Q: What does DD-PBE0 on HSE06 geometries give for the point defect N_O in alpha-Al₂O₃ (charge +2, spin 1/2, about C1 symmetry, nucleus: Al with 5 O at 1.75 to 2.08 Å and 1 N at 2.06 Å, 2.06 Å from the atom with the most spin)?
A: The aluminum-27 nuclear quadrupole coupling eQV_zz/h is 5.66 MHz and the atomic spin population (Voronoi partitioning) is 0.007 electrons.